First-principles data

According to LAK on r2SCAN geometries, an O atom (bonded to 1 In and 3 Ga; 3.50 Å from the defect) at an O vacancy holding two H (charge +2; as one H on metal and a hydroxyl; the missing O was bonded to 2 Ga and 1 Zn; nearest metals Ga at 1.8 Å, Ga at 1.9 Å, Zn at 2.6 Å, Ga at 2.9 Å and Ga at 3.7 Å) in amorphous In-Ga-Zn-O (In:Ga:Zn = 1:4:1) (remark: such values missed their lab check; a learned potential made the glass) has a quadrupole coupling C_Q of ¹⁷O of 2.31 MHz. According to HSE06 on r2SCAN geometries, an O atom (bonded to 2 Ga and 1 Zn; 2.55 Å from the defect) at an O vacancy holding one H (charge +1; as H on metal; the missing O was bonded to 3 Ga and 1 Zn; nearest metals Ga at 1.7 Å, Ga at 2.1 Å, Ga at 2.3 Å, Zn at 2.8 Å and Ga at 3.5 Å) in non-crystalline Ga-Zn oxide of metal composition Ga:Zn = 5:1 (remark: such values missed their lab check; a learned potential made the glass) has a quadrupole coupling C_Q of ¹⁷O of 5.10 MHz. According to LAK on r2SCAN geometries, an O atom (bonded to 2 In and 1 Ga; 2.70 Å from the defect) at an O vacancy (charge 0; the missing O was bonded to 3 In; nearest metals In at 1.7 Å, In at 2.0 Å, In at 2.2 Å, In at 3.2 Å and In at 3.3 Å) in non-crystalline In-Ga oxide of metal composition In:Ga = 2:1 (remark: such values missed their lab check; a learned potential made the glass) has a quadrupole coupling C_Q of ¹⁷O of 5.14 MHz. At the r2SCAN level, an O atom (bonded to 1 Ga and 2 Zn; 3.52 Å from the defect) at an O vacancy (charge 0; the missing O was bonded to 2 Ga and 1 Zn; nearest metals Ga at 1.4 Å, Zn at 1.9 Å, Ga at 2.0 Å, Ga at 3.3 Å and Ga at 3.4 Å) in non-crystalline Ga-Zn oxide of metal composition Ga:Zn = 1:1 (remark: such values missed their lab check; a learned potential made the glass) shows a quadrupole coupling C_Q of ¹⁷O of 5.27 MHz and a field-gradient asymmetry η of 0.14. According to HSE06 on r2SCAN geometries, an O atom (bonded to 1 Ga and 2 Zn; 3.62 Å from the defect) at interstitial H (charge -1; as a hydroxyl; nearest metals Ga at 2.4 Å, Zn at 2.5 Å, In at 2.6 Å, Zn at 2.8 Å and Zn at 2.8 Å) in amorphous In-Ga-Zn oxide (In:Ga:Zn = 1:3:2) (remark: such values missed their lab check; a learned potential made the glass; metals trap two of the electrons, and in HSE06 such forms are almost never as stable as charge +1) has a quadrupole coupling C_Q of ¹⁷O of -3.31 MHz. According to LAK on r2SCAN geometries, an O atom (bonded to 2 In and 1 Ga at 1.83 to 2.26 Å) in non-crystalline In-Ga oxide of metal composition In:Ga = 1:2 (melt-quench model no. 5, without defects) (remark: such values missed their lab check; a learned potential made the glass) has a quadrupole coupling C_Q of ¹⁷O of 4.95 MHz. According to HSE06 on r2SCAN geometries, an O atom (bonded to 3 Ga; 2.86 Å from the defect) at an O vacancy holding one H (charge -1; as H on metal; the missing O was bonded to 3 Ga; nearest metals Ga at 1.4 Å, Ga at 1.9 Å, Ga at 2.0 Å, Ga at 3.2 Å and Ga at 3.5 Å) in amorphous In-Ga oxide (In:Ga = 1:5) (remark: such values missed their lab check; a learned potential made the glass; metals trap two of the electrons, and in HSE06 such forms are almost never as stable as charge +1) has a quadrupole coupling C_Q of ¹⁷O of 5.41 MHz. According to r2SCAN, an O atom (bonded to 3 Ga; 3.73 Å from the defect) at interstitial H (charge -1; as a hydroxyl; nearest metals Ga at 2.5 Å, Ga at 2.5 Å, Ga at 2.6 Å, Ga at 3.0 Å and Ga at 3.1 Å) in non-crystalline Ga-Zn oxide of metal composition Ga:Zn = 2:1 (remark: such values missed their lab check; a learned potential made the glass; metals trap two of the electrons; includes a lasting rearrangement of the glass) has a quadrupole coupling C_Q of ¹⁷O of 5.35 MHz and a field-gradient asymmetry η of 0.24. According to HSE06 on r2SCAN geometries, an O atom (bonded to 1 In and 2 Ga; 3.96 Å from the defect) at an O vacancy holding one H (charge -1; as H on metal; the missing O was bonded to 2 In and 2 Ga; nearest metals In at 1.6 Å, In at 2.1 Å, Ga at 2.2 Å, Ga at 2.3 Å and Zn at 3.4 Å) in amorphous In-Ga-Zn-O (In:Ga:Zn = 2:3:1) (remark: such values missed their lab check; a learned potential made the glass; metals trap two of the electrons, and in HSE06 such forms are almost never as stable as charge +1) has a quadrupole coupling C_Q of ¹⁷O of 5.08 MHz. According to LAK on r2SCAN geometries, an O atom (bonded to 2 In and 2 Zn; 2.76 Å from the defect) at an O vacancy holding two H (charge 0; as two H on metals; the missing O was bonded to 1 In and 2 Zn; nearest metals Zn at 2.0 Å, In at 2.1 Å, Zn at 2.3 Å, In at 3.4 Å and In at 3.4 Å) in amorphous In-Zn oxide (In:Zn = 2:1) (remark: such values missed their lab check; a learned potential made the glass) has a quadrupole coupling C_Q of ¹⁷O of 2.32 MHz. At the r2SCAN level, an O atom (neighbours Zn at 1.91 Å (which has 4 O), In at 2.04 Å (4 O), In at 2.11 Å (5 O); 2.33 Å from the defect) at an O vacancy (charge 0; the missing O was bonded to 2 In and 2 Zn; nearest metals Zn at 1.5 Å, In at 1.9 Å, In at 2.3 Å, Zn at 2.3 Å and Zn at 3.5 Å) in amorphous In-Ga-Zn-O (In:Ga:Zn = 3:1:1) (remark: such values missed their lab check; a learned potential made the glass; it may ionize in a larger cell) shows a quadrupole coupling C_Q of ¹⁷O of 5.42 MHz and a field-gradient asymmetry η of 0.55. At the r2SCAN level, an O atom (bonded to 1 In and 3 Ga; 3.90 Å from the defect) at interstitial H (charge +1; as a hydroxyl; nearest metals Ga at 2.4 Å, In at 2.6 Å, In at 2.6 Å, In at 2.7 Å and In at 2.9 Å) in non-crystalline In-Ga oxide of metal composition In:Ga = 1:1 (remark: such values missed their lab check; a learned potential made the glass) shows a quadrupole coupling C_Q of ¹⁷O of 3.40 MHz and a field-gradient asymmetry η of 0.40. At the LAK on r2SCAN geometries level, an O atom (bonded to 4 Zn at 1.95 to 2.06 Å) in amorphous In-Ga-Zn oxide (In:Ga:Zn = 1:3:6) (defect-free, quenched sample 6) (remark: such values missed their lab check; a learned potential made the glass) shows a quadrupole coupling C_Q of ¹⁷O of 2.54 MHz. According to LAK on r2SCAN geometries, an O atom (bonded to 2 In and 2 Zn at 1.92 to 2.54 Å) in amorphous In-Ga-Zn oxide (In:Ga:Zn = 2:1:3) (defect-free, quenched sample 4) (remark: such values missed their lab check; a learned potential made the glass) has a quadrupole coupling C_Q of ¹⁷O of 2.00 MHz. According to LAK on r2SCAN geometries, an O atom (bonded to 3 In and 1 Zn; 3.84 Å from the defect) at an O vacancy holding one H (charge -1; as H on metal; the missing O was bonded to 4 In; nearest metals In at 1.9 Å, In at 2.0 Å, In at 2.3 Å, In at 2.9 Å and Zn at 3.7 Å) in non-crystalline In-Zn oxide of metal composition In:Zn = 5:1 (remark: such values missed their lab check; a learned potential made the glass; it may ionize in a larger cell; metals trap two of the electrons, and in HSE06 such forms are almost never as stable as charge +1) has a quadrupole coupling C_Q of ¹⁷O of -1.39 MHz. According to r2SCAN with semicore states, an O atom (bonded to 2 In and 1 Zn at 1.92 to 2.08 Å) in amorphous In-Ga-Zn-O (In:Ga:Zn = 3:2:1) (melt-quench model no. 7, without defects) (remark: such values missed their lab check; a learned potential made the glass) has a quadrupole coupling C_Q of ¹⁷O of 6.72 MHz. According to r2SCAN with semicore states, an O atom (bonded to 4 In at 2.18 to 2.26 Å) in amorphous In-Ga oxide (In:Ga = 3:1) (defect-free, quenched sample 5) (remark: such values missed their lab check; a learned potential made the glass) has a quadrupole coupling C_Q of ¹⁷O of -2.69 MHz. According to HSE06 on r2SCAN geometries, an O atom (bonded to 2 Ga and 1 Zn; 3.80 Å from the defect) at interstitial H (charge +1; as a hydroxyl; nearest metals Zn at 2.3 Å, Zn at 2.5 Å, Ga at 2.7 Å, Ga at 3.0 Å and In at 3.0 Å) in amorphous InGaZnO$_4$ quenched at 270 K/ps (remark: such values missed their lab check; a learned potential made the glass) has a quadrupole coupling C_Q of ¹⁷O of 6.14 MHz. According to r2SCAN with semicore states, an O atom (bonded to 4 Zn at 1.92 to 2.04 Å) in amorphous In-Zn oxide (In:Zn = 1:3) (defect-free, quenched sample 6) (remark: such values missed their lab check; a learned potential made the glass) has a quadrupole coupling C_Q of ¹⁷O of -1.48 MHz.